orthorhombic Ni<sub>2</sub>Si (Pmmn)
functional: r2SCAN
highest phonon energy ħω_max: 55 meV

hexagonal AsPtSr (P6<sub>3</sub>/mmc)
functional: r2SCAN
highest phonon energy ħω_max: 28 meV

hexagonal GaPtZr (P-62c)
functional: PBEsol with spin–orbit coupling
highest phonon energy ħω_max: 30 meV

tetragonal GeHf<sub>2</sub> (I4/mcm)
functional: r2SCAN
highest phonon energy ħω_max: 31 meV